First-principles data

1. GaCsP (No. 71): PET-OMAD-S (machine-learned potential) V/N 31.5 Å3/atom